α-cristobalite SiO<sub>2</sub>(101) at a coverage of 4.9 NH<sub>2</sub> nm⁻², band of the symmetric N-H stretch of weakly hydrogen-bonded NH2 bonded to Si (the higher in wavenumber of 2 such; 2 modes per cell) at the reacting site before the step N-H* + Hf(NEtMe)4 → N-Hf(NEtMe)3* + HNEtMe, 1.6 nm² supercell by rev-vdW-DF2 (remark: not checked against measurements; one of several forms of this termination) => infrared intensity I<sub>⊥</sub> (per cell, field perpendicular to the surface plane) 0.4 km/mol